DFT results

Si(100)-(2×1), with one OH and one H on each dimer, and every OH on the same side of the row, surface Si atom (bonded to H and 3 Si; 2.9 Å below the adsorbate-free surface's top heavy atom) beside reacted H2O2 (split into 2 × OH (on Si)), coverage 0.85 per nm²
functional: r2SCAN+rVV10
remark: other products may be lower
bond length d(Si-H): 1.47 Å
shortest Si-Si bond distance: 2.33 Å
longest Si–Si bond length: 2.34 Å

dried amorphous SiO2 substrate with exposed, strained silicon sites and 1.4 × 10¹⁴ free OH groups per cm², surface Si atom (bonded to H and 3 O; 1.5 Å below the adsorbate-free surface's top heavy atom) beside reacted SiH4 (split into SiH3 (on O) and H (on Si)), adsorbate coverage of 0.69 per nm²
functional: r2SCAN+rVV10
remark: one small patch, and a learned potential made the glass; the surface is metastable, as it has a lower form; other products may be lower
bond length d(Si-H): 1.46 Å
d_min(Si–O): 1.64 Å
max. Si-O bond distance: 1.68 Å